| Crystal | Symmetry | System | Method | Remark | Magnetic moment [μ_B/atom] |
|---|---|---|---|---|---|
| Mn2FeAl3 (110) | P4/mmm, no. 123 | thickness t = 4.0 Å | vdW-DF | - | 1.31 |
| CoPd2 | C2/m | (100) surface, 9.7 Å film | HSE06 | doubtful: the cells may be in different spin or electronic states, so their differences needn't come from the stated change | 0.95 |
| MnFe3 | P63/mmc, no. 194 | - | HSE06 | - | 3.29 |
| ZnMoF6 | C2/m, no. 12 | two-dimensional (2D) nanosheet, layer count 2 | LDA (VWN) | - | 0.25 |